Computed values

r²SCAN+rVV10 run on solid HfF4 [C2/c], etch reaction HfF4(s) + 2 Htfac(g) → HfF2(tfac)2(g) + 2 HF(g) (tfac = trifluoroacetylacetonate) finished: overall ΔE per removed atom = 2.18 eV
rev-vdW-DF2//r²SCAN+rVV10 run on solid CuCl [F-43m], etch reaction CuCl(s) + pyridine(g) → CuCl(py)(g) (py = pyridine) (remark: only r2SCAN+rVV10 has a lab check's verdict) finished: overall ΔE per removed atom = 0.12 eV
RPBE//r²SCAN+rVV10 run on solid MnCl2 [R-3m], etch reaction MnCl2(s) + SMe2(g) → MnCl2(SMe2)(g) (remark: only r2SCAN+rVV10 has a lab check's verdict) finished: overall ΔE per removed atom = 0.26 eV
HSE06-D3(BJ)//r²SCAN+rVV10 run on unmodified β-Ga2O3(010) surface, reaction Ga* + 3 Hdmae(g) → Ga vacancy holding 3 H + Ga(dmae)3(g) (dmae = 2-dimethylaminoethoxide) at a top Ga atom (originally bonded to 3 O), periodic surface cell, 1.37 nm² in area (remark: r2SCAN+rVV10 missed its lab check on which materials etch; the surface is metastable, as it has a lower form) finished: overall ΔE per removed atom = -3.31 eV
rev-vdW-DF2//r²SCAN+rVV10 run on amorphous AlF3 model, reaction Al* + 3 F* + pyridine(g) → Al vacancy + AlF3(py)(g) (py = pyridine) at a top Al atom (originally bonded to 5 F), periodic surface cell, 1.39 nm² in area (remark: not checked against measurements; one site of one small amorphous model) finished: overall ΔE per removed atom = 1.85 eV
rev-vdW-DF2//r²SCAN+rVV10 run on BaF2 (111) surface, reaction Ba* + 2 F* + CO(g) → Ba vacancy + BaF2(CO)(g) at a top Ba atom (originally bonded to 7 F), periodic surface cell, 1.48 nm² in area (remark: not checked against measurements) finished: overall ΔE per removed atom = 5.26 eV
RPBE//r²SCAN+rVV10 run on fluorinated (-111) surface of monoclinic HfO2 with 18.3 F atoms per nm², reaction Hf* + 4 F* + pyridine(g) → Hf vacancy + HfF4(py)(g) (py = pyridine) at a top Hf atom (originally bonded to 6 F; already out on the surface, 6.3 Å from its lattice site), 1.31 nm² supercell with the surface rebuilt (remark: not checked against measurements; the surface has many rebuilt forms, and lower ones may exist; the surface is metastable, as it has a lower form) finished: overall ΔE per removed atom = 0.21 eV
r²SCAN+rVV10 run on bulk SrF2 [Fm-3m], etch reaction SrF2(s) + en(g) → SrF2(en)(g) (en = ethylenediamine) finished: overall ΔE per removed atom = 3.19 eV
HSE06-D3(BJ)//r²SCAN+rVV10 run on GaF3(01-12) with one added GaF3 unit, reaction Ga* + 3 F* + HNMe2(g) → GaF2(NMe2)(g) + HF(g) at the added Ga atom (originally bonded to 6 F), 2.01 nm² cell (remark: r2SCAN+rVV10 missed its lab check on which materials etch) finished: overall ΔE per removed atom = 2.68 eV
rev-vdW-DF2//r²SCAN+rVV10 run on bare (100) facet of NiO, reaction Ni* + 2 HCl(g) + 2 PMe3(g) → Ni vacancy holding 2 H + NiCl2(PMe3)2(g) at a top Ni atom (originally bonded to 5 O), periodic surface cell, 1.38 nm² in area (remark: not checked against measurements; another spin state is close in energy) finished: overall ΔE per removed atom = -3.29 eV
ωB97M-V//r²SCAN+rVV10 run on bulk MgCl2 [R-3m], etch reaction MgCl2(s) + 2 CNCH3(g) → MgCl2(CNCH3)2(g) (remark: only r2SCAN+rVV10 has a lab check's verdict) finished: overall ΔE per removed atom = 0.90 eV
RPBE//r²SCAN+rVV10 run on solid MgF2 [P42/mnm], etch reaction MgF2(s) + 2 NH3(g) → Mg(NH2)2(g) + 2 HF(g) (remark: only r2SCAN+rVV10 has a lab check's verdict) finished: overall ΔE per removed atom = 5.67 eV